At the PBEsol level, monoclinic Ca₂VAsO₇ (Cm, No. 8) (-0.5% uniaxial strain parallel to [100]) (remark: without LO-TO splitting) shows a highest zone-center phonon of 917 cm-1.